First-principles data

r2SCAN+rVV10 gives wurtzite ZnO with Na on 8.33% of the cation sites and Y on 8.33% of the cation sites (stress-free, one quasi-random Zn40Na4Y4O48 cell) a mean bond length of Y of 2.153 Å.